Formula; Space group; Case; Functional; Remark; ΔEf [eV]
Pb4S3Se; Fmm2; neutral Se-on-Pb antisite (next to 4 S and 2 Se), 32-atom cell, from the pure elements; LDA; doubtful: it includes the strain energy of another functional's geometry; 2.4
trigonal Pt5S5Se3Te2; P3m1; neutral vacant Te site (Va_Te) (site 2 of 2), 45-atom host supercell, chemical potentials taken from the elemental phases; HSE06+D3(BJ); doubtful: it includes the strain energy of another functional's geometry; 2.3